Simulation summary

| compound | symmetry | case | method | energy relative to the unstrained cell [meV/atom] | mean in-plane stress, positive in tension [GPa] |
|---|---|---|---|---|---|
| Ce<sub>2</sub>SnSiO<sub>8</sub> | I-4m2, No. 119 | -1% biaxial strain in the (110) plane | GGA-PBE | 1.554 | -1.753 |